Computed values

When Pt4Ca3Ge4 (space group Immm, no. 71) is calculated with r2SCAN meta-GGA, the DOS(EF) is 0.40 per eV per atom.

We ran r2SCAN+rVV10 on BaSnSb2 (space group I4/mcm) and found that its DOS(EF) is 0.15 per eV per atom.